DFT results

[r2SCAN] Ta4Cu3 (space group P6/mmm): nearest neighbours (Ta–Ta) = 2.45 Å, nearest neighbours (Cu–Cu) = 2.46 Å
[r2SCAN] monoclinic barium pyrovanadate (space group C2/m): nearest neighbours (V–O) = 1.68 Å, nearest neighbours (Ba–O) = 2.67 Å
[r2SCAN] tetragonal CsPb (space group I4₁/acd): nearest neighbours (Pb–Pb) = 3.10 Å, nearest neighbours (Cs–Pb) = 4.04 Å
[r2SCAN+rVV10] triclinic C₁₀H₁₂N₂O₇ (space group P1): nearest neighbours (H–O) = 0.98 Å, nearest neighbours (H–N) = 1.03 Å, nearest neighbours (C–H) = 1.08 Å, nearest neighbours (C–O) = 1.22 Å, nearest neighbours (C–N) = 1.33 Å, nearest neighbours (C–C) = 1.39 Å
[r2SCAN] Cu2RhSe4 (space group P2/m): nearest neighbours (Cu–Se) = 2.37 Å, nearest neighbours (Rh–Se) = 2.45 Å
[r2SCAN+rVV10] monoclinic Tl₂CeSb₂Se₆ (space group C2/m): nearest neighbours (Ce–Se) = 2.86 Å, nearest neighbours (Sb–Se) = 2.86 Å, nearest neighbours (Tl–Se) = 3.24 Å
[r2SCAN] triclinic Ag₂PdRuF₈ (space group P1̄): nearest neighbours (Ru–F) = 1.89 Å, nearest neighbours (Pd–F) = 1.96 Å, nearest neighbours (Ag–F) = 2.33 Å
[r2SCAN] rhombohedral Pt₂Sn₅ (space group R3̄m): nearest neighbours (Pt–Sn) = 2.75 Å
[r2SCAN] triclinic InNpO₄(OH)₂ (space group P1̄): nearest neighbours (O–H) = 0.97 Å, nearest neighbours (Np–O) = 1.90 Å, nearest neighbours (In–O) = 2.09 Å
[r2SCAN+rVV10] monoclinic C₁₀H₁₉Cl₂N₅O₂ (space group P2₁): nearest neighbours (H–N) = 1.02 Å, nearest neighbours (C–H) = 1.08 Å, nearest neighbours (C–O) = 1.23 Å, nearest neighbours (C–C) = 1.37 Å, nearest neighbours (H–Cl) = 2.02 Å
[r2SCAN] Sc2MoGe2 (space group P4/mbm): nearest neighbours (Ge–Ge) = 2.56 Å, nearest neighbours (Mo–Ge) = 2.67 Å, nearest neighbours (Sc–Ge) = 2.69 Å
[r2SCAN] beta-zirconium oxyphosphate: nearest neighbours (P–O) = 1.51 Å, nearest neighbours (Zr–O) = 1.94 Å
[r2SCAN+rVV10] monoclinic C₂₀H₁₄O₂S₂ (space group C2/c): nearest neighbours (C–H) = 1.08 Å, nearest neighbours (C–O) = 1.25 Å, nearest neighbours (C–C) = 1.35 Å, nearest neighbours (C–S) = 1.72 Å
[r2SCAN] hexagonal ZrZn₂ (space group P6/mmm): nearest neighbours (Zn–Zn) = 2.47 Å, nearest neighbours (Zr–Zn) = 2.95 Å
[r2SCAN+rVV10] monoclinic Na₃Ac₂PuTe₆ (space group C2/m): nearest neighbours (Pu–Te) = 3.18 Å, nearest neighbours (Na–Te) = 3.23 Å, nearest neighbours (Ac–Te) = 3.30 Å
[r2SCAN+rVV10] tetragonal CsCaHCl₂ (space group P4/mmm): nearest neighbours (Ca–H) = 2.23 Å, nearest neighbours (Ca–Cl) = 2.74 Å, nearest neighbours (Cs–Cl) = 3.54 Å